Calculated properties

silicon monovacancy on the mixed iridium–silicon termination of MnP-type IrSi(010), ideal truncation of the bulk crystal; PBEsol + transition-state theory with r2SCAN vibrations (remark: the same calculation in r2SCAN missed its lab check on pure metals' adatoms; the perfect crystal would probably distort at 0 K; a lower path may exist; this ideal face wouldn't be stable in equilibrium; the crystal distorts easily, so it may depend on the cell); log10 of the defect's own diffusion coefficient in cm²/s at 300 °C (along [100]) -13.4
wurtzite GaN with 8.33% Zn and 8.33% Ti on the cation sublattice, (0001) epitaxial film, 0% biaxial strain, alloy modeled by one Ga$_{40}$Zn$_{4}$Ti$_{4}$N$_{48}$ SQS; LDA (remark: not checked against measurements); electromechanical coupling kt² 2.2 %
pristine TiN (100) facet, N atom (bonded to 2 H and C, and to Ti of the surface) of intact adsorbed aniline, adsorbate coverage of 0.86 per nm²; r2SCAN ΔSCF on r2SCAN+rVV10 geometries (remark: not checked against measurements); core-level N 1s binding-energy shift (relative to N bonded to 2 H and C in gaseous aniline, after adding the adsorbate-free surface's work function) -1.32 eV; initial-state part of the N 1s shift (relative to N bonded to 2 H and C in gaseous aniline, after adding the adsorbate-free surface's work function) 1.23 eV; final-state (screening) part of the N 1s shift (relative to N bonded to 2 H and C in gaseous aniline, after adding the adsorbate-free surface's work function) -2.55 eV
BaF2 (Fm-3m), cleavage on the (111) plane, fluorite-type structure, cut between atomic planes 1.79 Å apart, with F outermost on both sides; r2SCAN; traction (at a rigid opening of 1.4 Å) 2.10 GPa; traction (at a rigid opening of 1.9 Å) 0.94 GPa; traction (at a rigid opening of 2.6 Å) 0.29 GPa; traction (at a rigid opening of 3.6 Å) 0.15 GPa
tetragonal BaO$_{3}$Ti (#99), barium-site ruthenium; HSE06 (remark: the perfect host is probably unstable at 0 K; less sure for a partly filled d or f shell; the carriers may be the host's own; a charge may not be stable; the host's gap is unsure); transition level above valence band (+5/+4) 0.62 eV; transition level below conduction band (+5/+4) 2.74 eV
In-Ga-Zn oxide (amorphous, 4:1:1 metal atomic ratio), In atom (bonded to 6 O; 3.89 Å from the defect) at an O vacancy holding one H (charge -1; as H on metal; the missing O was bonded to 1 In and 2 Ga; nearest metals Zn at 1.7 Å, In at 1.8 Å, In at 2.3 Å, In at 2.4 Å and Ga at 3.5 Å); r2SCAN (remark: not checked against measurements; a learned potential made the glass; metals trap two of the electrons, and in HSE06 such forms are almost never as stable as charge +1; without the cell's charged background, about 0.2 eV higher per unit of positive charge; with the core hole its sign may differ); initial-state In 1s binding-energy shift (relative to its element's mean in the defect-free film) -0.14 eV; initial-state In 1s binding-energy shift (relative to the same atom without the defect) 0.09 eV
Mo_5 on clean NiAl(110), lowest-energy 3D or upright configuration; r2SCAN+rVV10; shortest Mo-Mo distance within the cluster 2.38 Å; shortest distance to a surface Ni atom 2.44 Å; net Bader charge on the cluster -0.40 e; net Hirshfeld spin moment on the cluster 0.0 μB; adhesion energy against the free cluster frozen in this shape (positive if bound) 11.09 eV
RuSi (Pm-3m), interstitial S, most stable site, S next to 2 Si and 4 Ru, S taken from H2S with release of H2; PBEsol on rescaled r2SCAN geometries (remark: not checked against measurements; the small cell strains the interstitial, raising its energy); solution energy (without zero-point energy) 6.49 eV; solution energy (with zero-point energy from r2SCAN) 6.43 eV
parallel bilayer of H-MoTe2 with its upper layer shifted 1/6 of the cell's long diagonal from AbA AbA stacking, at +1% biaxial strain, sites lettered from the bottom, anions in capitals, AbA BcB is at 1/3; r2SCAN+rVV10 (remark: not checked against measurements); energy relative to AbA BcB stacking 55.56 meV per unit cell; interlayer spacing between the facing atomic planes 3.973 Å; electrostatic potential step (vacuum above minus below) -9.1 mV
vapor-phase conversion of Ga(CH$_{3}$)$_{3}$ and TiCl$_{4}$ into Ga(CH$_{3}$)$_{2}$Cl and Ti(CH$_{3}$)Cl$_{3}$ by exchange of ligands; PBE0-D3(BJ)//ωB97X-D3(BJ) (remark: not checked against measurements; a lower saddle may exist); transition-state enthalpy at 298 K (relative to the separated reactants, singlet path, step 1 of 2) -1.0 kJ/mol
In-Ga-Zn oxide (amorphous, 1:3:2 metal atomic ratio), O atom (bonded to 1 In and 2 Ga; 3.78 Å from the defect) at an O vacancy holding two H (charge +2; as one H on metal and a hydroxyl; the missing O was bonded to 2 In and 1 Ga; nearest metals Ga at 1.9 Å, In at 2.1 Å, In at 2.2 Å, Ga at 3.2 Å and Ga at 3.2 Å); LAK on r2SCAN geometries (remark: such values missed their lab check; a learned potential made the glass); quadrupole coupling C_Q of ¹⁷O 4.71 MHz
polar Pca2₁ Hf$_{0.5}$Zr$_{0.5}$O$_{2}$ with cation-site Nb and anion-site N fractions of 12.5% and 6.25% respectively, zero stress, one Hf$_{14}$Zr$_{14}$Nb$_{4}$O$_{60}$N$_{4}$ special quasirandom structure (SQS); LDA (remark: not checked against measurements); Hill bulk modulus 235 GPa; Hill shear modulus 115 GPa